{"formula": "Si(100)-(2×1):Cl with one Cl per dimer atom", "case": "etch step (*Ge)2(*GeCl)SiCl + HCl(g) → (*Ge)(*GeCl)SiCl2 + *GeH (HCl breaking the Si-Ge back bond; Ge in place of three of the site's Si neighbours), computational cell spanning 1.18 nm² in the surface plane", "xc": "r2SCAN+rVV10", "remark": "not checked against measurements", "adsorption energy of the pre-reaction complex (negative if exothermic) [eV]": -0.19, "product energy minus the sum of the isolated reactant energies [eV]": 0.22}
{"formula": "a-SiO₂ with 2.1 OSiMe3/nm² and 2.1 OH/nm²", "case": "etch step (*O)3Si(OSi(CH3)3) + HCl(g) → (*O)2SiCl(OSi(CH3)3) + *OH (HCl breaking the Si-O back bond), initial d(Si-O) = 1.59, 1.61, 1.65, 1.65 Å at the reacting Si, 1.65 Å bond broken, cell area 1.45 nm²", "xc": "HSE06-D3(BJ)//r2SCAN+rVV10 with a CCSD(T) cluster correction", "remark": "not checked against measurements; one patch of a glass that a learned potential made; one site of one small amorphous model", "adsorption energy of the pre-reaction complex (negative if exothermic) [eV]": -0.35, "product energy minus the sum of the isolated reactant energies [eV]": -0.81}